## zinc-blende AlAs (F4̄3m), pair made of a tellurium dopant on an arsenic site and a missing aluminum atom, in its lowest form at each charge
DD-r2SCAN results
remark: not checked against measurements
relaxation volume for q = -2, EF at the VBM: -0.9 Å³
trace of the relaxation volume tensor for q = -2, EF at the CBM: 5.0 Å³
strain derivative of the defect formation energy, dE_f/dε, for biaxial tension in the (001) plane, q = -2, EF at the VBM: 4 meV/%
minimum ∂E_form/∂ε over orientations, uniaxial tension along [110] with lateral relaxation, charge state -2, Fermi level at Ev: -5 meV/%
upper limit over orientations of the formation energy vs. tensile strain slope, uniaxial stress along [110], charge -2, Fermi energy at the valence band edge: 9 meV/%

## reaction Ru(CH2CHCHCH2)(PhEt)* → Ru(CH2CHCHCH)(PhEt)* + H* on Ru(0001) precovered with 5.0 O per nm², 1.59 nm² cell, PhEt: ethylbenzene
harmonic transition-state theory on optB88-vdW//rev-vdW-DF2 results
remark: the same calculation in rev-vdW-DF2 missed its lab check on clean surfaces' barriers; may be too fast, as any rise to the separated fragments isn't counted
log10 of the reactive sticking coefficient at 300 °C, neglecting site blocking by the layer: 0.0

## Ge(111) with H termination away from the reaction site, reaction Cl* + H* → HCl(g) (recombinative desorption) at two neighbouring top atoms (Ge-Cl and Sn-H), 1.25 nm² cell
r2SCAN+rVV10 results
zero-point vibrational energy (ZPVE) correction to the reaction energy for forming the separated products: -0.04 eV

## rearranged form of fluorinated β-Ga2O3(010), with terminal F and bridging F, recoil ejection of O from the surface, kick along the outward normal to the O atom, which has 4 O-Ga bonds to the surface and lies 3.01 Å below the highest atom, 1.37 nm² cell at 0 K
RPBE on r2SCAN geometries results
remark: not checked against measurements
neutral O removal energy at frozen geometry: 7.26 eV

## t-HfO₂ (110) slab in vacuum (P42/nmc, 8 cation layers), indexed on a 3.6 × 3.6 × 5.2 Å cell, in-plane lattice relaxed, with areas as cut, bare
r2SCAN+rVV10 results
remark: not checked against measurements
cation sublattice layer spacing L7–L8 (L1 at the face with the higher vacuum level E_vac): 2.636 angstrom

## adsorbed Ag monomer on Ir(111) stretched biaxially by 3%
RPBE results
remark: not checked against measurements
minimum activation energy for surface diffusion by hopping: 0.097 eV

## bare, unpassivated (1̄11) surface of the monoclinic polymorph of ZrO₂, C atom (in C12H29N3Ta; bonded to 3 H and C; C-C 1.53 Å) of reacted Ta(NtBu)(NEt2)3 (split into C12H29N3Ta (on O and Zr) and C4H10N (on Zr)), coverage 0.56 per nm²
r2SCAN ΔSCF on r2SCAN+rVV10 geometries results
remark: its lab check passed, but had no case like this; other products may be lower
C 1s core-level binding energy (CLBE, from the surface's pre-adsorption vacuum level, aligned to one measured peak): 289.57 eV

## α-cristobalite SiO2(101) with 4.9 single silanols per nm², reaction Al-O-H* + InMe3 → Al-O-InMe2* + CH4 (next cycle's ligand exchange; following O-H* + AlMe3 → O-AlMe2* + CH4 and then O-AlMe2* + H2O → O-AlMe(OH)* + CH4 and then O-AlMe(OH)* + H2O → O-Al(OH)2* + CH4; the grafted Al is bonded to one O and one OH of the surface), 1.63 nm² cell
RPBE//r2SCAN+rVV10 results
remark: r2SCAN+rVV10 missed its lab check on barriers; the reference surface relaxed to a lower form; the starting fragment isn't quite the equation's
activation energy Ea measured from the adsorbed state: 0.46 eV
transition-state energy relative to the separated reactants: 0.22 eV
reverse activation energy relative to the adsorbed products: 1.76 eV

## decomposition of adsorbed SiH(CH₃)₃ to adsorbed SiH(CH₃)₂ and adsorbed CH₃ on Mo(110) with 10.7 preadsorbed Si atoms per nm², 1.12 nm² cell
harmonic transition-state theory on r2SCAN+rVV10//rev-vdW-DF2 results
remark: the same calculation in rev-vdW-DF2 missed its lab check on clean surfaces' barriers; may be too fast, as any rise to the separated fragments isn't counted
log10(kf/s⁻¹) at 200 °C: 0.5
log10(kf/s⁻¹) at 300 °C: 2.5
log10(kf/s⁻¹) at 400 °C: 3.9
log10 of the reaction probability per incident gas molecule at 300 °C: -9.3

## the aqueous cleavage of the Si-Si bond of SiH(OSiH3)(SiH3)-SiH3 (a cluster model of silicon's native oxide) by acid hydrolysis with H3O⁺, 3 further explicit waters, etchant at 1 mol/L, direct path with no adduct
ωB97M-V/SMD//B3LYP-D4 results
remark: this method missed its lab check; the change with temperature is unreliable; probably too high, as the hydronium must stay beside the bond
effective activation Gibbs energy at 80 °C (maximum rise above the lowest preceding minimum, reactants included): 174.8 kJ mol⁻¹
log10 of the Eyring rate constant per bond (s⁻¹) at 80 °C and 1 M etchant: -13.0
effective activation Gibbs energy at 160 °C (maximum rise above the lowest preceding minimum, reactants included): 191.6 kJ mol⁻¹
log10 of the Eyring rate constant per bond (s⁻¹) at 160 °C and 1 M etchant: -10.1

## HfZrO₄ (Pc), carbon dopant on an oxygen site, on the O site with 2 Hf + 2 Zr neighbours at a mean 2.19 Å, net spin 1 μB at charge -1 and 0 μB at charge -2
DFT (r2SCAN) results
remark: one charge is never the lowest (negative U); the host also self-traps holes; such barriers missed their lab check, and real ones can be far lower
Marcus barrier for hole capture in charge state -2: 0.42 eV

## GaAl₃P₄ (P4̄3m), molybdenum interstitial, an ordered alloy, in the growth that favours it most, with chemical potentials relative to the elements of -0.47 eV for Mo
r2SCAN with HSE06 band edges results
remark: a lower state may be missing; an unsure finite-size correction; not checked against measurements
defect formation energy ΔHD,q (q = +3, EF = EV): 1.67 eV

## α-Al2O3 (R-3c), Mg on Al's site next to a vacancy of Al, in its lowest form at each charge
DD-r2SCAN results
remark: the pair may not be bound; not checked against measurements
relaxation volume for q = -2, EF at the VBM: 9.7 Å³
trace of the relaxation volume tensor for q = -2, EF at the CBM: -6.4 Å³

## HfF₄* + SiCl₃* → HfF₃* + SiCl₃F* on the Si-terminated HfSi(210) surface, Miller indices referred to axes b < c < a
harmonic transition-state theory on rev-vdW-DF2 results
remark: this method missed its lab check on barriers; further bonds break past the saddle
base-10 logarithm of the per-site forward rate constant in s⁻¹ at 200 °C and unit coverages: -10.1
base-10 logarithm of the per-site forward rate constant in s⁻¹ at 300 °C and unit coverages: -5.8
base-10 logarithm of the per-site forward rate constant in s⁻¹ at 400 °C and unit coverages: -2.8
log10(k_rev/s⁻¹) at 300 °C, per site at unit coverages: 13.1

## a-InGaZnO₄ obtained at a quenching rate of 3 K ps⁻¹, Ga atom (neighbours O at 1.87, 1.91, 1.92 and 1.99 Å; H at 1.80 Å; nearest metal Zn at 2.84 Å; 1.8 Å from the defect) at interstitial H (charge -1; as H on metal; nearest metals Ga at 1.8 Å, In at 1.9 Å, Ga at 2.6 Å, In at 2.8 Å and Zn at 3.5 Å)
r2SCAN ΔSCF results
remark: not checked against measurements; a learned potential made the glass; usually not the lowest form at this charge; includes a lasting rearrangement of the glass; without the cell's charged background, about 0.2 eV higher per unit of positive charge
Ga 2p core-level shift (CLS) from the mean Ga binding energy in the pristine film: -0.16 eV

## gallium-doped InAs (F-43m) with a dopant concentration of 2.8×10²⁰ atoms/cm³ (1.56% of the indium replaced), periodic array of neutral dopants, at the undoped r2SCAN+rVV10 lattice, no spin-orbit coupling
TASK on r2SCAN geometries results
remark: not checked against measurements
energy shift of the top of the valence band on doping, with the cores of the host atoms lined up: -0.003 eV
remaining spectral weight at the top of the valence band: 100 %
proportion of the VBM wavefunction residing on Ga: 0.2 %
change in CBM energy due to doping, with the host atom cores as reference: -0.019 eV
Bloch character retained by the conduction band edge: 100 %
Ga share of the CB edge: 1.3 %